HSE06 predicts that a neutral Ba vacancy defect (VBa) in AgPdBaSb₂ [P4/nmm, #129] (30-atom host supercell, chemical potentials taken from the elemental phases) (remark: doubtful: it includes the strain energy of another functional's geometry) has an E_f of 4.34 eV.